When ordered TiS₁.₇₅Se₀.₂₅ (Pm) is calculated with PBE+D3(BJ), the enthalpy of formation is -1.37 eV/atom.

We ran DFT (LDA) on InSbSTe₂ (R3m) (remark: doubtful: it includes the strain energy of another functional's geometry) and found that its enthalpy of formation is -0.27 eV/atom.

We ran DFT-PBE on AsBiO₄ (Cmcm) and found that its enthalpy of formation is -1.27 eV/atom. In experiments on AsBiO4 (phase not stated), the formation enthalpy is -795.21 kJ/mol (298.15 K).

We ran DFT-PBEsol on Ni₂AuSbO₄ (P2/m) (remark: doubtful) and found that its enthalpy of formation is -0.61 eV/atom.

We ran LAK on Al₃Ga₃P₅As (Pmm2) (remark: doubtful: it includes the strain energy of another functional's geometry) and found that its enthalpy of formation is -0.64 eV/atom.

When Pt₇Ga (Fm3̄m) is calculated with DFT-PBE (remark: doubtful: it includes the strain energy of another functional's geometry), the enthalpy of formation is -0.19 eV/atom.

When BeAu4O6 (R-3m) is calculated with MACE-MPA-0 (machine-learned potential), the enthalpy of formation is -0.45 eV/atom.

When MoTi (R3̄m) is calculated with DFT (r2SCAN), the enthalpy of formation is 0.20 eV/atom.

When NaCaAsO4 (Pnma) is calculated with DFT-PBE, the enthalpy of formation is -2.10 eV/atom.

When Ag5NiSn2 (Pmmn) is calculated with PET-OMat-S (machine-learned potential), the enthalpy of formation is 0.02 eV/atom.

We ran DFT-PBE on GaInS₃ (R3c) and found that its enthalpy of formation is -0.49 eV/atom.

We ran PET-OMat-S (machine-learned potential) on GaB3As4 (R3m) and found that its enthalpy of formation is 0.07 eV/atom.